Formula; Symmetry; Case; Method; Remark; Result
NiIr5; #123; -2% biaxial strain in the (110) plane; vdW-DF; -; "density of electronic states g(E) within roughly 0.2 eV on either side of the Fermi level 1.130 states/eV per atom; strain-induced change in total energy 18.18 meV/atom; average of the two in-plane principal stresses (tension taken as positive) -10.41 GPa"
AlCo2Mn; #225; -; PBEsol; doubtful: the average over energy may be far from the value at the Fermi level itself, and can even change the other way; density of electronic states g(E) within roughly 0.2 eV on either side of the Fermi level 0.519 states/eV per atom
AlCo3Y2; #166; -; r²SCAN; -; density of electronic states g(E) within roughly 0.2 eV on either side of the Fermi level 0.897 states/eV per atom
Fe2Pt5Ni; #139; -1.2% biaxial strain in the (001) plane; HISS; -; "density of electronic states g(E) within roughly 0.2 eV on either side of the Fermi level 0.298 states/eV per atom; spin polarization near the Fermi level -1.18 %; maximum local spin moment 3.615 μ_B; strain-induced change in total energy 3.806 meV/atom; average of the two in-plane principal stresses (tension taken as positive) -3.252 GPa"